Computed values

| Crystal | Symmetry | Theory | Energy of formation [eV per atom] |
|---|---|---|---|
| Ag1 Ga2 Ti1 | I4̄m2, tetragonal | PBEsol | -0.21 |